crystal & space group & system & functional & remark & result \\
\hline
Ta2NbWRu2 & Cmmm & +3% uniaxial strain along [001], other dimensions held & DFT-HSE06 & - & density of states within about 0.2 eV of the Fermi level 0.457 states/eV per atom; energy relative to the unstrained cell 19.62 meV/atom; uniaxial stress, positive in tension 12.26 GPa \\
W8AlC3 & P422 & - & MACE-MPA-0 (machine-learned potential) & doubtful: the cell and its end members may not have kept one structure & energy of mixing from W2Al and W2C in the I4/mcm structure 66.55 meV/atom \\
CuLa$_{3}$Se$_{7}$Sn & P6$_{3}$ & -3% uniaxial strain parallel to [11-20] & RS-DDH & - & calculated band gap 2.05 eV \\
ilmenite-type zinc metasilicate & - & -2.25% uniaxial strain parallel to [1-100] & rigid-ion Morse (force field) & - & energy relative to the unstrained cell 3.797 meV/atom; uniaxial stress, positive in tension -6.311 GPa \\
Cr3Si-type PtTa$_{3}$ & - & - & DFT (LDA) & - & volume 16.5 Å³ per atom \\
tantalum monoxide & R-3m & lattice parameters set to VO values & DFT-r2SCAN & without LO-TO splitting & highest zone-center phonon 721 cm⁻¹ \\
AlBiSe & P2$_{1}$/m & +2.4% uniaxial deformation along [010], cell otherwise fixed & rVV10 & - & lowest optical phonon at the zone centre (negative if imaginary) 45.43 cm⁻¹ \\
Ge$_{2}$SSe$_{3}$ & Pm & - & r2SCAN+D3(BJ) & - & density 5.181 g/cm³; mean distance to the nearest neighbour 2.485 Å; lattice constant a 6.086 Å; lattice constant b 3.552 Å; lattice constant c 6.142 Å; β of the conventional cell 90.00 ° \\